Calculated properties

Crystal & System & Functional & Remark & Relative energy (on-surface oxygen taken as zero) [eV] \\
\hline
subsurface interstitial O under the Si-terminated hexagonal MoSi2(10-11) surface & the most weakly bound atom of an adsorbed layer of 5.6 O atoms/nm² (4 per cell), with the others left on the surface, most stable site up to 2.15 Å deep & r2SCAN+rVV10 on rescaled rev-vdW-DF2 geometries & the same calculation in rev-vdW-DF2 missed its lab check on pure metals & 1.99 \\